compound  method  minimum Ir(ads)-Ir(surf) bond distance [Å]  d_min(I–Ir), adsorbate I to surface Ir [Å]  maximum Ir-I bond length within the adsorbate [Å]
IrI₂ adsorbed on the Ir(111) surface  rev-vdW-DF2  2.50  2.73  2.63